Calculated properties

amorphous In-Ga-Zn oxide (In:Ga:Zn = 2:3:1), H atom (neighbours Ga at 1.53 Å (which has 3 O); nearest O at 2.26 and 2.64 Å) at an O vacancy with one H 3.0 Å away (charge -1; as H on metal; the missing O was bonded to 2 Ga and 1 Zn; the metals nearest to the vacant site are Zn at 1.8 Å, In at 2.0 Å, In at 2.5 Å, Ga at 3.3 Å and Ga at 3.5 Å) by DFT (r2SCAN) (remark: such values missed their lab check, which had only other elements; a learned potential made the glass; metals trap two of the electrons, and in HSE06 such forms are almost never as stable as charge +1; includes a lasting rearrangement of the glass) -> ²H quadrupolar coupling constant (C_Q) 0.086 MHz, quadrupolar asymmetry 0.05
amorphous mixed oxide of indium, gallium and zinc in the atomic proportions 3:2:1, O atom (bonded to 4 In; 3.36 Å from the defect) at interstitial H (charge +1; as a hydroxyl; nearest metals In at 2.5 Å, In at 2.5 Å, In at 2.6 Å, In at 3.1 Å and Ga at 3.3 Å) by LAK on r2SCAN geometries (remark: such values missed their lab check; a learned potential made the glass) -> electric quadrupole coupling constant C_Q of the O-17 nucleus 1.98 MHz
a-InGaO (In:Ga = 1:5), Ga atom (bonded to 5 O; to 4 O without the defect; 2.90 Å from the defect) at interstitial H (charge -1; as a hydroxyl; nearest metals Ga at 2.6 Å, In at 2.7 Å, Ga at 2.8 Å, Ga at 2.9 Å and Ga at 3.2 Å) by DFT (r2SCAN) (remark: such values missed their lab check; a learned potential made the glass; metals trap two of the electrons, and in HSE06 such forms are almost never as stable as charge +1; includes a lasting rearrangement of the glass) -> NQCC C_Q for Ga-71 18.3 MHz, quadrupolar asymmetry 0.48
bare Cu(110) substrate, ordered monolayer of the thiol C6H6S (R-SH → RS* + ½ H2, R = phenyl), 3.72 molecules/nm², 1 per cell by optB88-vdW on rev-vdW-DF2 geometries (remark: not checked against measurements; noisy by about 0.05 eV) -> work function of the bare surface 4.75 eV
Rh(111) slab, initially bare, with I surface coverage of 4.0 atoms per square nanometre, reaction HI(g) → I(surface) + 1/2 H2(g), in-plane supercell area: 0.75 nm2 by RPBE//r2SCAN+rVV10 (remark: r2SCAN+rVV10 missed its lab check; r2SCAN+rVV10's magnetism here may be an artefact) -> mean energy change of the reaction on going from zero to this coverage -1.50 eV
amorphous HfO2 on amorphous In2O3, In atom (bonded to 4 O at 2.02 to 2.34 Å and 1 N at 2.17 Å; bonded to the added N; 2.2 Å into the amorphous In2O3 from the interface) at an O vacancy with 2 N in place of 2 O beside it (charge +3; spin moment 1 μB; 1.0 Å into the amorphous In2O3 from the interface) in a stack by PBEsol ΔSCF on HSE06 geometries (remark: atoms' shifts narrowly missed their lab check; one small model of the interface; the mean of any spin-split line; includes a wider rearrangement of the stack; an unsure alignment; atoms move off their sites; the defect has rebonded away from its first site) -> indium 3d binding energy minus its average over the interior of the amorphous In2O3 lacking the defect 0.09 eV
h-BN in P63/mmc, Mg_B–N_B pair, expt. lattice, Q = +1 by DFT (r2SCAN) (remark: such values missed their lab check) -> N 1s EB(defective) − EB(pristine) in the initial-state picture for an atom 1.0 Å from the defect centre 2.97 eV, initial-state N 1s core-level binding-energy shift relative to the perfect crystal (single atom 1.8 Å from the defect center, lower value of the 2 inequivalent sites at that distance) -1.17 eV, initial-state ΔEB(N 1s) w.r.t. perfect crystal (one atom at r = 1.8 Å from defect center, higher-valued of 2 site types at this r) 8.59 eV, N 1s EB(defective) − EB(pristine) in the initial-state picture for an atom 2.2 Å from the defect centre 3.90 eV, N 1s EB(defective) − EB(pristine) in the initial-state picture for an atom 2.4 Å from the defect centre -1.77 eV, N 1s EB(defective) − EB(pristine) in the initial-state picture for an atom 3.0 Å from the defect centre 1.71 eV
monoclinic ordered Ga0.125Al0.875N in Cm, B_Ga defect, alloy with ordered site occupancies by hybrid DFT (HSE06) -> spectral width of the emission at T = 300 K (e⁻ capture, initial q = +1) 0.76 eV
clean (110) surface of molybdenum, one impact of a neutral 25 eV Cl atom, normal incidence, aimed 0.1 Å from the topmost Mo atom, impact parameters 0.10 Å to top-layer Mo and 1.47 Å to Mo lying 2.1 Å below the top, slab temperature 0 K, at maximum force on the projectile by r2SCAN molecular dynamics (remark: one trajectory, not a mean) -> total force on the impinging particle 88.6 eV/Å, projectile–nearest Mo distance 1.42 Å, depth of the projectile relative to the highest host atom (positive below, negative above) -1.34 Å, instantaneous projectile kinetic energy 0.85 eV
RuCl2(CO)3 on the (0001) surface of ruthenium precovered with 3.9 CH3 species per nm², periodic surface cell of 1.02 square nanometres by RPBE//rev-vdW-DF2 (remark: the same calculation in rev-vdW-DF2 missed its lab check on clean surfaces; it may split as it lands; an adsorbed state may be short-lived) -> ΔΔE_ads vs. clean surface (positive = weaker binding) 0.75 eV
ZnO(0001) (wurtzite, hydroxylated, bridging OH 5.6/nm²), band of the Zn-O stretch of OH bonded to Zn (one mode per cell) at the reacting site after the step O-H* + HfCl4 → O-HfCl3* + HCl, slab model with a cell area of 1.1 nm² by rev-vdW-DF2 (remark: such values missed their lab check in r2SCAN+rVV10; the slab has an unscreened polarization field; the product may have lower forms) -> harmonic frequency 457 1/cm
rutile SnO2, Y_Sn defect, charge 0, spin 1/2, about Cs symmetry, nucleus: Sn with 6 O at 2.06 to 2.08 Å, 3.63 Å from the atom with the most spin by DD-PBE0 on HSE06 geometries (remark: the isotropic part lacks core polarization) -> a_iso(¹¹⁹Sn) 13.4 MHz, anisotropic ¹¹⁹Sn hyperfine coupling constant b (A∥ = a + 2b) -0.46 MHz
a-InGaZnO4 at a low density of 4.75 g/cm³, Zn atom (bonded to 4 O; 3.16 Å from the defect) at an O vacancy with one H 4.1 Å away (charge +1; as H on metal; the missing O was bonded to 2 Ga and 1 Zn; the metals nearest to the vacant site are Zn at 2.0 Å, Ga at 2.5 Å, Ga at 3.3 Å, In at 3.6 Å and In at 3.7 Å) by LAK on r2SCAN geometries (remark: such values missed their lab check; a learned potential made the glass; includes a lasting rearrangement of the glass; the sign means little, as η is near 1) -> ⁶⁷Zn quadrupole coupling C_Q (eQV_zz/h) -15.7 MHz
HfZrO4 in Pc, Rh on Hf's site, polar orthorhombic phase, Hf and Zr in alternate (001) planes, charge 0, spin 1/2, about C1 symmetry, nucleus: O with 1 Rh at 1.98 Å, 1 Zr at 2.21 Å and 1 Hf at 2.22 Å, 1.98 Å from the atom with the most spin by r2SCAN on HSE06 geometries (remark: in a test radical the isotropic part was over 25% off the all-electron value) -> isotropic hyperfine parameter a for ¹⁷O -15.8 MHz, anisotropic ¹⁷O hyperfine coupling constant b (A∥ = a + 2b) -19.1 MHz
bare Al(111), band of the antisymmetric Si-C stretch of CH3 bonded to Si (mixed with the rock of CH3 bonded to Si; 2 modes per cell) at the reacting site before the step SiMe3* → SiMe2* + Me* (earlier: SiMe3(NMe2) dissociates at its bond to NMe2), 1.1 nm² cell by rev-vdW-DF2 -> average interatomic distance in the bonds that stretch 1.899 Å
V_O near the orthorhombic Hf0.5Zr0.5O2(100)/amorphous Al2O3 interface, 5.9 Å into orthorhombic Hf0.5Zr0.5O2 from interface 1, site bonded to 1 Hf + 2 Zr by hybrid DFT (HSE06) (remark: one site in one model) -> net spin polarization N↑ − N↓ in charge state +1 1 μB, shortest Hf-Zr distance across the vacancy in charge state +1 3.62 Å, largest local magnetic moment by Hirshfeld analysis, on Zr, charge state +1 0.26 μB